[GGA-PBEsol] zinc thioaluminate (ZnAl2S4), two-dimensional structure: lattice parameter a = 3.627 Å, avg. NN distance rNN = 2.267 Å, thickness excluding van der Waals radii = 9.007 Å
[GW (G0W0 from PBE)] MgO (space group Fm-3m): calculated direct gap Eg,dir = 7.640 eV [experiment: band gap 7.5 eV (rocksalt, direct)]